DFT results

Cr₂Fe₅ (I4/mmm)
functional: PBEsol+DMFT
largest long-lived d-shell local moment in the paramagnetic state: 1.799 Bohr magnetons
max. instantaneous d moment: 2.344 Bohr magnetons

Na₂Li₂V₄SeS₇ (Cm)
functional: hybrid DFT (HSE06)
E_f: -1.20 eV per atom

Ni₂AuZn, (100)-oriented film, thickness: approx. 8 Å, indexing: ordered cell
functional: DFT (PBEsol)
lattice parameter a: 4.430 Å
b-axis length: 5.377 Å
mean distance to the closest neighbouring atom: 2.537 Å
out-of-plane distance between the outermost atoms: 6.567 Å

HfCo₂B₂ (I4/mmm)
functional: DFT (PBEsol)
bulk elastic modulus: 267 GPa

Ba2SeTe (Pmmn), Cl substituting for Se, 1 in 8
functional: SevenNet-l3i5+D3(BJ) (machine-learned potential)
substitution energy: -1.14 eV

AlN, Ir-on-Al substitution, on 1 of 24 sublattice sites
functional: DFT-LDA
remark: doubtful: differences from other cells or methods may come from unequal k-meshes, smearings or other settings
highest spin moment of any atom: 1.043 Bohr magnetons

Bi₃Sb₂Te₂ (C2/m)
functional: PET-MAD-S 1.6 (machine-learned potential)
bulk elastic modulus: 27 GPa

VNi₂Zn (P4/mmm), neutral O interstitial, 32-atom cell, μ_i = μ_i(pure element)
functional: DFT-LDA
remark: doubtful: it includes the strain energy of another functional's geometry
formation energy: -1.06 eV

Mg5PdZn2 (Fmmm), Ag substituting for Pd, 1 in 4
functional: SOGGA
substitution energy: 0.82 eV

MnCr2O8 (P-3), sheet, 2 layers
functional: r2SCAN+rVV10
calculated band gap: 1.82 eV

WCoNi₂ (I4/mmm), (100) surface, 3.5 Å thick
functional: DFT (PBEsol)
electron work function: 4.91 eV

LaBi₂Sb₂ (Cmcm), (001) surface, 7.1 Å thick
functional: DFT (r2SCAN)
remark: doubtful: it includes the strain energy of another functional's geometry
surface formation energy: 0.43 J m-2

HgAsP (R3m), (11-20) surface, 8.7 Å thick
functional: HISS+SOC
calculated band gap: 0.29 eV

Cd₃Hg₂S₃Se₂ (C2), (100) surface, 4.7 Å thick
functional: DFT (r2SCAN)
surface formation energy: 0.41 J m-2

Hf2Ti3Rh (R-3m)
functional: WC
density of states N(E) averaged over approximately E_F ± 0.4 eV: 1.221 states/eV per atom

CdAg5Al10 (Cm), close pair
functional: DFT (r2SCAN)
minimum distance between the two cadmium atoms: 2.971 Å

Sc₂ZrIn (I-4m2), (100) surface, 4.3 Å thick
functional: DFT (PBEsol)
electron work function: 3.22 eV

W₂TiMoTe₈ (Pmm2), neutral Ti-on-Te antisite defect (next to 1 Mo and 2 W), 24-atom host supercell
functional: r2SCAN+rVV10
avg. 1NN radial relaxation around the defect (+ outward, − inward): -0.056 Å
largest displacement of a host atom: 0.104 Å

InAu₂Sb (R-3m), (11-20) surface, 10.4 Å thick
functional: hybrid DFT (HSE06)
calculated band gap: 0.00 eV

Hf₂WTiC₄ (R3m), (11-20) surface, 6.3 Å thick
functional: DFT (PBEsol)
electron work function: 3.67 eV

TiS (P6₃/mmc)
functional: HISS
density of states N(E) averaged over approximately E_F ± 0.4 eV: 0.355 states/eV per atom

Cs2KCrBr6 (Fm-3m), (110) surface, 11.8 Å film
functional: DFT (PBEsol)
highest spin moment of any atom: 2.849 Bohr magnetons

SrYSb (I4/mmm), (100) surface, 9.5 Å thick
functional: DFT (r2SCAN)
mean distance to the closest neighbouring atom: 3.264 Å
z_max − z_min of the slab's atomic positions: 7.696 Å
shortest interatomic distance: 3.154 Å

Rh₇Pt₂ (P-31m)
functional: DFT (r2SCAN)
E_f: -0.01 eV per atom